LaMnC (P-1) was studied in r2SCAN, where its average volume per atom equals 18 Å³/atom.
Within r2SCAN, BaPdGa2Ge (I4mm) is found to have a σ_abs/V for a small spherical nanoparticle in water at λ = 400–700 nm of 17 μm²/μm³ and a σ_abs/V for a small spherical nanoparticle in water at λ = 700–1350 nm of 7.1 μm²/μm³.